The (Si<sub>Ga</sub>–Be<sub>Ga</sub>) defect complex in β-Ga<sub>2</sub>O<sub>3</sub> (charge +1, spin 1/2, on the Ga site with 4 O at a mean 1.84 Å and the Ga site with 4 O at a mean 1.84 Å, about Cs symmetry, nucleus: Ga with 4 O at 1.83 to 1.87 Å, 3.37 Å from the atom with the most spin, mean of 2 alike) was studied in HSE, where its e²qQ/h for ⁶⁹Ga equals 22.5 MHz, its asymmetry parameter η equals 0.17 and its Voronoi spin population of the atom equals 0.000 electrons.